Computed values

compound	symmetry	case	functional	average C–O bond length over 2 bonds to the defect C [Å]
HfZrO4	Pc	C on O's site next to Ta on Hf's site, polar orthorhombic phase, Hf and Zr in alternate (001) planes, charge +3, at a 3-fold site of O, C1 symmetry	RPBE at r2SCAN's lattice	1.505